Calculated properties

[harmonic transition-state theory on RPBE//rev-vdW-DF2] surface step Ir(acac)(CO)2* → Ir(CO)2* + acac* on the iridium (111) surface predosed with 11.2 Al per nm², 1.61 nm² cell, acac: acetylacetonate (remark: the surface itself rearranges; the layer rearranges into a higher form than its reference, and a lower one may exist; the search may have missed a lower arrangement of the layer; no saddle was found on the path; may be too fast, as any rise to the separated fragments isn't counted): log10 of the reaction probability per collision from the gas (300 °C) = 0.0